Computed values

When the (111) surface of ThAu2Cd in Fm-3m is calculated with DFT-r2SCAN, the specific surface energy is 1.08 J/m².
When the hexagonal Sc3RhAl3Si2(11-21) surface in P-62m, hexagonal is calculated with DFT-r2SCAN, the specific surface energy is 1.60 J/m².